DFT results

- the gas-phase dissociation TaO(OMe)⁻ → Ta(OMe)⁻ + O: ωB97M-V//ωB97X-D3(BJ) (remark: not checked against measurements) dissociation energy (T = 0 K) 8.80 eV